PBEsol+DMFT run on TiSiP2 (No. 6) finished: largest lasting moment of a d shell in the paramagnet = 0.000 μB, largest instantaneous moment of a d shell = 1.584 μB
PBEsol+DMFT run on kesterite MnCu2GeS4 finished: largest lasting moment of a d shell in the paramagnet = 4.735 μB, largest instantaneous moment of a d shell = 4.764 μB
PBEsol+DMFT run on BaMn2Bi2O (P4/mmm) finished: largest lasting moment of a d shell in the paramagnet = 3.704 μB, largest instantaneous moment of a d shell = 3.855 μB
PBEsol+DMFT run on In2CoSc3 (No. 123), +1.2% equibiaxial strain in (110) finished: largest lasting moment of a d shell in the paramagnet = 0.517 μB, largest instantaneous moment of a d shell = 1.497 μB, mass enhancement of the quasiparticles = 1.336
PBEsol+DMFT run on CrSi2 (No. 139) finished: largest lasting moment of a d shell in the paramagnet = 0.058 μB, largest instantaneous moment of a d shell = 1.764 μB, mass enhancement of the quasiparticles = 1.130
PBEsol+DMFT run on AlV2C MAX phase (No. 194), +1.5% [1-100] uniaxial strain finished: largest lasting moment of a d shell in the paramagnet = 0.145 μB, largest instantaneous moment of a d shell = 1.792 μB, mass enhancement of the quasiparticles = 1.218
PBEsol+DMFT run on Mo2Al3 (Fdd2) finished: largest lasting moment of a d shell in the paramagnet = 0.202 μB, largest instantaneous moment of a d shell = 1.780 μB, mass enhancement of the quasiparticles = 1.167
PBEsol+DMFT run on MnCu2I4 (No. 121) finished: largest lasting moment of a d shell in the paramagnet = 4.851 μB, largest instantaneous moment of a d shell = 4.866 μB
PBEsol+DMFT run on IrNiSc2 (No. 65) finished: largest lasting moment of a d shell in the paramagnet = 0.095 μB, largest instantaneous moment of a d shell = 1.008 μB, mass enhancement of the quasiparticles = 1.156
PBEsol+DMFT run on 1T-VS2, ε = +2.4% along [11-20], all other strain components zero finished: largest lasting moment of a d shell in the paramagnet = 0.504 μB, largest instantaneous moment of a d shell = 1.845 μB, mass enhancement of the quasiparticles = 1.478
PBEsol+DMFT run on TiBe5 (No. 191), constrained to the Be5Zr lattice finished: largest lasting moment of a d shell in the paramagnet = 0.263 μB, largest instantaneous moment of a d shell = 1.767 μB, mass enhancement of the quasiparticles = 1.240
PBEsol+DMFT run on TiSi (No. 63) finished: largest lasting moment of a d shell in the paramagnet = 0.063 μB, largest instantaneous moment of a d shell = 1.641 μB, mass enhancement of the quasiparticles = 1.143